Calculated properties

Calculations on N on O's site with added F near the interface of amorphous Al2O3 on amorphous InGaZnO4 (0.2 Å into the amorphous InGaZnO4 from interface 1) with TASK (remark: one site in one model; a metastable level in HSE06; the same calculation in HSE06 missed its lab check) yield a (0/-1) charge transition level above the a-InGaZnO₄ VBM of 1.34 eV.

Calculations on a freestanding [110]-oriented nanowire, 0.47 nm in diameter, of TiAl (titanium aluminide) (P4/mmm, tetragonal) (indices of the four-atom cell, 3 atoms per repeat, as Al2Ti) with r²SCAN (remark: the relaxation wasn't fully converged; magnetic here, unlike the bulk, perhaps spuriously) yield a mean relative bond-length change Δd/d_0 on relaxing the ideal bulk-truncated structure of -2.7 % and a max. NW cross-sectional width (nucleus to nucleus) of 2.8 angstrom.

Calculations on the reaction Ga* + 3 F* + 2 CH3SH(g) → Ga vacancy + GaF(SCH3)2(g) + 2 HF(g) at a top Ga atom (originally bonded to 3 F and 2 O) on fluorinated β-Ga₂O₃(010) with 11.6 F/nm² (cell area 1.37 nm²) with rev-vdW-DF2//r²SCAN+rVV10 (remark: r2SCAN+rVV10 missed its lab check on which materials etch; the surface is metastable, as it has a lower form) yield an overall reaction energy per atom removed of 3.53 eV.

Calculations on La-doped, O-deficient tetragonal ZrO₂ (P42/nmc) with La on 6.25% of cation sites and compensating vacancies on 1.56% of O sites (on a (001) polar-phase template at -2% epitaxial strain, in its own energetically favored orientation, one Zr₃₀La₂O₆₃ quasirandom configuration) with LDA (remark: not checked against measurements) yield a pseudocubic short-axis length of 4.941 angstrom, an intermediate edge length of the pseudocubic cell of 5.134 angstrom and a long-axis lattice parameter of the pseudocubic cell of 5.159 angstrom.

With rev-vdW-DF2, we obtain for H2 adsorbed on N/Ti-terminated TiN(100) (remark: this method missed its lab check) a chemisorption or physisorption energy (negative if bound) of -0.12 eV.

Calculations on hydrogen transfer from adsorbed CH₂CCH to the N-terminated ε-TaN(101̄1) surface to form adsorbed CHCCH with r²SCAN+rVV10//rev-vdW-DF2 (remark: not checked against measurements) yield a reaction energy with each species adsorbed separately of 0.30 eV.

Calculations on a Si dangling bond (backed by three Si, a centre of the Pb family) near the interface of Si₄O₅N₂ on (001) silicon (0.9 Å into the Si from interface 1, total charge +1, reaction: among the atoms of Si-H + H in a bond of the channel, a step that breaks Si-H and Si-H and forms Si-Si and H-H) with HISS + transition-state theory with a kT/h prefactor (remark: one path at one site in one model; a more direct path may be much lower; the H2 is bound to the site; the same calculation in HSE06 missed its lab check) yield a log₁₀ of the forward reaction rate (s⁻¹) including zero-point energy at 125 °C of -1.9 and a log₁₀ of the forward reaction rate (s⁻¹) including zero-point energy at 400 °C of 4.4.

Calculations on the nitrogen interstitial in monoclinic hafnium oxide (P2₁/c, monoclinic) with HSE06 (remark: a lower state may be missing; a charge may not be stable; this method missed its lab check on levels) yield a ZPL energy for electron capture by the 0 charge state of 3.11 eV, a reorganization energy for electron capture by the q = 0 defect of 1.67 eV, an emission peak energy for radiative electron capture in charge state 0 of 1.44 eV and an emission FWHM at room temperature for electron capture in charge state 0 of 0.81 eV.

With r²SCAN with HSE06 band edges, we obtain for the boron interstitial in CaF₂ (calcium fluoride) (Fm3̄m, cubic) (remark: a lower state may be missing; the host's gap may be too narrow) a (+1/0) defect level above the top of the valence band of 6.37 eV, a (+1/0) defect level below the bottom of the conduction band of 3.07 eV, a (0/-1) defect level above the top of the valence band of 7.01 eV and a (0/-1) defect level below the bottom of the conduction band of 2.44 eV.

Calculations on AuCu3-type YSn₃ (Pm3̄m, cubic) with r²SCAN+SOC (remark: not checked against measurements; the phonons aren't converged) yield an electron-phonon coupling strength λ of 1.47, a λ_tr of 1.59 and an ω_log of 6.78 meV.

With r²SCAN, we obtain for interstitial oxygen in amorphous indium gallium zinc oxide (In:Ga:Zn = 2:3:1) (Q = -1, O coordination: 1 × Ga at 1.88 Å, 2 × In at 2.17, 2.35 Å) (remark: a learned potential made the glass; a lower form of another sort isn't counted) a Bader charge q_Bader of that O of -0.92 e.

With rev-vdW-DF2, we obtain for Al(CH3)2Cp adsorbed on Al/Co-terminated CoAl(110) (remark: this method missed its lab check; some starts fell apart, so it may be short-lived) a formation energy (against Al(CH3)2Cp(g)) of -1.90 eV and an energy of formation from Al(s), CH₄(g) and H₂(g) of 5.15 eV.